Computed values

compound; space group; system; theory; remark; result
NiRbO6I; P312, No. 149; at a pressure of 4.5 GPa; GGA-PBEsol; doubtful; hole effective mass (harmonic mean over directions) 3.691 m_0
ZnCd7SeTe7; R3m, No. 160; -; r2SCAN meta-GGA; -; hole effective mass (harmonic mean over directions) 0.246 m_0
CdNaI3; R-3, No. 148; (0001)-plane biaxial strain: +1%; PBEsol+D3(BJ); -; hole effective mass (harmonic mean over directions) 1.193 m_0
Li2HAsS4; P1, No. 1; keeping the Li2HPS4 lattice; GGA-PBEsol; doubtful; hole effective mass (harmonic mean over directions) 1.590 m_0
cubic CaSiO3 perovskite; Pm-3m, No. 221; -; rMGGAC; doubtful: the run may have ended in a false, metastable or unconverged electronic or spin state; hole effective mass (harmonic mean over directions) 0.880 m_0
C10H4F2O2Se; Pnma, No. 62; -; rVV10; -; "hole effective mass (harmonic mean over directions) 4.195 m_0; shear modulus (VRH average) 5.21 GPa; Hill Young's modulus E_H 13.98 GPa; ν (Hill average) 0.340"
Y2O2Te; I4/mmm, No. 139; (110)-plane biaxial strain: +1%; rSCAN; -; "hole effective mass (harmonic mean over directions) 0.434 m_0; strain-induced change in total energy 1.963 meV per atom; average in-plane normal stress (+ tensile, − compressive) 1.725 GPa"
GeSe2; Fdd2; +3.6% shear strain between [100] and [010]; GGA-PBEsol; -; "hole effective mass (harmonic mean over directions) 3.627 m_0; strain-induced change in total energy 1.409 meV per atom; shearing stress 0.429 GPa"
SnGeO3; R-3, No. 148; [11-20] axis strained by +2%, remaining dimensions unchanged; rev-vdW-DF2; -; "hole effective mass (harmonic mean over directions) 0.628 m_0; strain-induced change in total energy 3.017 meV per atom; applied uniaxial stress (σ > 0 for tension) 3.517 GPa"
SnCdPb2S4; R3m, No. 160; -; r2SCAN meta-GGA; -; hole effective mass (harmonic mean over directions) 0.315 m_0
ScAuSe2; P3m1, No. 156; -; GGA-PBEsol; -; hole effective mass (harmonic mean over directions) 0.324 m_0
C4H8N3O4As; P1; -; DFT-LDA; doubtful; hole effective mass (harmonic mean over directions) 4.511 m_0